First-principles data

[MACE-MPA-0 (machine-learned potential)] ZrNbW₂N₄ [P6̄m2], (112̄0) surface, 7.3 Å film: surface energy γ = 1.4 J m⁻²
[DFT (r2SCAN)] ordered InSe₀.₇₅S₀.₂₅, Ga replacing In (site 1 of 4) in a sheet, 12.5% Ga: ionization potential (IP) = 6.3 eV
[MACE-MPA-0 (machine-learned potential)] WAu₅Zn₂ [Fmmm]: V/N = 17 Å3/atom
[r2SCAN+D3(BJ)] NiV₂Se₆ [C2/m], As replacing Se (site 2 of 3), 1 in 18: ΔE_sub = 1.1 eV
[DFT-PBEsol] CsH₅P₂O₈ [P1̄], neutral O vacancy defect (site 8 of 8), 32-atom cell, from the pure elements: ΔEf = 3.3 eV
[DFT-PBEsol] Ag₂Zn₂Sn [P4/mbm], (100) surface, 7.8 Å film (remark: doubtful): near-Fermi-level density of states (DOS, window half-width ≈ 0.2 eV) = 0.328 states/eV per atom
[hybrid DFT (HSE06)] WMo₃Se₂Te₆ [Cm], neutral Se antisite on the Te site (site 1 of 6), 24-atom cell, from the pure elements (remark: doubtful: it includes the strain energy of another functional's geometry): ΔEf = -0.6 eV
[DFT (r2SCAN)] Sr₂YSbO₆ [R3̄], (112̄0) surface, 11.7 Å film: ionization potential (IP) = 5.9 eV
[DFT-PBEsol] Cs2MoO2S2 [C2/c]: ΔEf = -1.6 eV/atom
[DFT (r2SCAN)] PtPd₂Cu [Cmcm], (010) surface, 7.7 Å film: electron work function = 5.2 eV
[DFT (LDA)] MoAs₂ [Cmc2₁], neutral As vacancy defect (4-fold site), 36-atom cell: near-Fermi-level density of states (DOS, window half-width ≈ 0.4 eV) = 0.425 states/eV per atom
[hybrid DFT (HSE06)] CaIrCoSi₂ [I4̄m2], (100) surface, 7.9 Å film: electron work function = 4.2 eV
[PBEsol+DMFT] Co2PtNi2, (001) film, about 8 Å thick ({110} on the underlying tetragonal axes): long-time d-shell moment in the paramagnet (maximum over sites) = 1.852 Bohr magnetons, largest unscreened (instantaneous) d-shell local moment = 1.970 Bohr magnetons
[optPBE-vdW] TiTaCo₃Cu [R3m], neutral Ti vacancy defect, 24-atom cell, from the pure elements (remark: doubtful: it includes the strain energy of another functional's geometry): ΔEf = 2.5 eV
[DFT (r2SCAN)] Pt₈PdCu₂ [C2/m]: lattice parameter along the a axis = 13.98 Å, b = 3.881 Å, cell length c = 6.139 Å, ρ = 18.52 g/cm^3, mean distance to the closest neighbouring atom = 2.682 Å, conventional-cell β = 105.0 °
[DFT-PBEsol] Sc₆Se₂Te₃S [C2]: V/N = 22 Å3/atom
[DFT (r2SCAN)] Ag4Al2Ga [Pm]: avg. distance from Al to its 12 NNs = 2.852 Å, avg. distance from Ga to its 12 NNs = 2.859 Å
[DFT (LDA)] Y2Zn4GaAl3 [P-4m2]: near-Fermi-level density of states (DOS, window half-width ≈ 0.4 eV) = 0.250 states/eV per atom
[DFT (r2SCAN)] Ba6Pt2PdAu [R3], neutral Pd-on-Pt antisite (site 1 of 2), 30-atom cell: near-Fermi-level density of states (DOS, window half-width ≈ 0.4 eV) = 0.600 states/eV per atom
[DFT-PBEsol] CaPtSn [P31m]: near-Fermi-level density of states (DOS, window half-width ≈ 0.4 eV) = 0.482 states/eV per atom
[SOGGA11] Cs2NaAsBr6 [Fm-3m]: calculated widest DOS gap near the Fermi level EF = 2.802 eV, calculated ε(lowest unoccupied) − ε(highest occupied) = 2.802 eV
[SOGGA] Pd₆AgZn₂ [Fmmm]: near-Fermi-level density of states (DOS, window half-width ≈ 0.2 eV) = 0.571 states/eV per atom
[vdW-DF-cx] CoPdGe₂Si₂ [R3m], (112̄0) surface, 5.9 Å film (remark: doubtful: it includes the strain energy of another functional's geometry): surface energy γ = 1.3 J m⁻²
[WC] LaIrZn [P-62m] (remark: doubtful: it includes the strain energy of another functional's geometry): ΔEf = -0.6 eV/atom